DFT results

With r²SCAN, we obtain for Mg₂ScTaN₄ (space group P2/m) a Sc-site V_zz of 1.12 ×10²¹ V/m², a scandium electric field gradient (EFG) asymmetry parameter of 0.18, an unsigned quadrupole coupling constant (QCC) of Sc of 5.95 MHz, a highest Sc NQR frequency of 1.27 MHz, a Ta-site V_zz of -18.8 ×10²¹ V/m² and a tantalum electric field gradient (EFG) asymmetry parameter of 0.17.